[HSE06 hybrid DFT] MgAg5Ga6 in C2/m, (010) surface, 8.8 Å film: work function = 4.20 eV
[vdW-DF-cx] MoIr2Rh in Cmcm, Mn_{Rh}, 1 in 8: density of states within about 0.4 eV of the Fermi level = 0.665 states/eV per atom
[SG4] Ca4ZrPd5, film with its surfaces parallel to the (110) planes, about 10 Å thick ({110} on the underlying cubic axes), with Cd for the outermost Ca: work function = 4.10 eV
[r2SCAN+rVV10] Nb4CoAs in P4/mcc, As_{Nb} (q = 0), 24-atom cell, from the pure elements: formation energy = 0.39 eV
[r2SCAN+D3(BJ)] Se5S3 in P1: bulk modulus = 14 GPa
[vdW-DF2] SnPt3Se8 in P-3m1, P_{Se} (site 1 of 4), 1 in 32: density of states within about 0.4 eV of the Fermi level = 0.180 states/eV per atom
[r2SCAN meta-GGA] CaIr2GaSi, film with its surfaces parallel to the (100) planes, about 8 Å thick (on the ordered crystal's own axes): theoretical band gap = 0.00 eV
[HSE06 hybrid DFT] CaCu4Al7Pb in C2, close pair: density of states within about 0.4 eV of the Fermi level = 0.223 states/eV per atom
[r2SCAN+SOC] V2W3CN4 in P3m1, Vac_{C} (q = 0), 40-atom cell (remark: doubtful: the average over energy may be far from the value at the Fermi level itself, and can even change the other way): density of states within about 0.4 eV of the Fermi level = 0.435 states/eV per atom
[r2SCAN+rVV10+SOC] PtNiCu2Al6 in P3m1, Si_{Al} (site 6 of 6), 1 in 24 (remark: doubtful: it includes the strain energy of another functional's geometry): substitution energy = 0.91 eV
[DFT (PBEsol)] LaZnSi in P6_3/mmc, Ge_{Si}, 1 in 12: substitution energy = -0.17 eV
[MACE-MPA-0 (machine-learned potential)] ZrTi3MoC4 in Cm: bulk modulus = 222 GPa
[MACE-MPA-0+D3(BJ) (machine-learned potential)] tetradymite (Bi2Te2S) in R-3m, Br_{Te}, 1 in 14: substitution energy = -0.81 eV
[WC] La2PdAgGe2 in P-6m2, (11-20) surface, 8.8 Å film (remark: doubtful: it includes the strain energy of another functional's geometry): surface energy = 1.31 J/m²
[rVV10] SiGeS4 in P2_1: volume = 23.9 Å³ per atom
[DFT (PBEsol)] Hf2TiSi2 in C2/m: formation energy = -0.74 eV per atom
[HISS] Mg3ZnO4 in Imm2, (100) surface, 8.7 Å film: electron affinity = 1.91 eV
[DFT-LDA] La6In2N in Fm-3m: density of states within about 0.4 eV of the Fermi level = 0.975 states/eV per atom
[DFT-LDA] Sr7H12Br2 in P-6, I substituting for Br (15-fold site), 1 in 6: theoretical widest gap near the Fermi level = 3.374 eV, theoretical gap between filled and empty levels = 3.374 eV
[r2SCAN meta-GGA] Ta4GaTe4Se4 in F-43m, Al_{Ga}, 1 in 4: substitution energy = -0.26 eV
[HSE06 hybrid DFT] Hf3ZrSeTe7, isolated sheet: electron affinity = 4.72 eV
[HSE06 hybrid DFT] Ti5Sn3 in P63/mcm, As substituting for Sn, 1 in 12: density of states within about 0.4 eV of the Fermi level = 0.535 states/eV per atom
[DFT (PBEsol)] Y4ScAlO9 in P2_1/c: static dielectric constant = 16.2
[r2SCAN meta-GGA] Ti2Ga3 in P4/m, (100) surface, 15.5 Å film: work function = 4.15 eV